Computed values

compound & system & functional & remark & result \\
\hline
hydroxylated MgO(111) with 13.1 OH per nm² in bridging sites & etch step *Mg + *OH + HF(g) → *Mg-F + H2O(g) (HF turning OH into H2O), 0.91 nm² cell & r²SCAN+rVV10 & the saddle may be that of another motion & Mg-F distance at the transition state (a bond that the reaction forms) 3.22 Å; O-H distance at the transition state (a bond that the reaction forms) 1.04 Å; scissile F–H bond length in the transition structure 1.42 Å; O-Mg distance at the transition state (a bond that the reaction breaks, shortest of 3) 3.42 Å; O-Mg distance at the transition state (a bond that the reaction breaks, longest of 3) 3.94 Å \\
elementary step cyclo[C(CC)CHCHCHCH]* → cyclo[C(CC)CCHCHCH]* + H* on the Al/Ru-terminated RuAl(110) surface & - & harmonic transition-state theory on rev-vdW-DF2 & this method missed its lab check on barriers & log10 of the forward rate coefficient in s⁻¹ at 200 °C 8.2; log10 of the forward rate coefficient in s⁻¹ at 300 °C 9.1; log10 of the forward rate coefficient in s⁻¹ at 400 °C 9.7; log10 of the site-normalized backward rate constant in s⁻¹ at unit coverages, 300 °C 8.3 \\
Ti(OiPr)4 adsorbed on fluorinated rutile TiO2(110), with 5.2 terminal F and 5.2 bridging F per nm² & coverage 0.65 per nm², reacted: split into TiC9H21O3 (on F) and C3H7O (on Ti), 1 Ti-O bond opened & HSE06-D3//r²SCAN+rVV10 & not checked against measurements; depends on the slab's thickness; the surface is metastable, as it has a lower form; other products may be lower & adsorption energy with surface reaction, referenced to the gas-phase molecule (exothermic negative) -1.74 eV \\
clean (10-10)-oriented AlN surface & surface N atom (bonded to 3 Al, and to Si of the adsorbate; 0.1 Å above the adsorbate-free surface's top heavy atom; one of 2 alike) beside reacted trisilylamine (split into H7NSi3 (on N) and 2 × H (on Al)), coverage 1.08 per nm² & r²SCAN ΔSCF on r²SCAN+rVV10 geometries & its lab check passed, but had no case like this; other products may be lower & binding energy E_b of the nitrogen 1s level with respect to the vacuum level of the surface without adsorbates (calibrated to one measured line) 402.17 eV; N 1s chemical shift referenced to the substrate's own N 1s line 1.06 eV; initial-state contribution to the substrate-referenced nitrogen 1s binding-energy shift 0.82 eV; final-state relaxation term in BE(N 1s) − BE(substrate N 1s) 0.24 eV \\